Simulation summary

| compound | space group | method | VRH shear modulus G [GPa] | Hill-averaged Young's modulus [GPa] | elastic constant C11 [GPa] | elastic constant C12 [GPa] | elastic constant C13 [GPa] | elastic constant C33 [GPa] |
|---|---|---|---|---|---|---|---|---|
| CdHg2S2Se | R3m | Stillinger-Weber (force field) | 26.63 | 69.90 | 101.0 | 45.86 | 40.76 | 102.7 |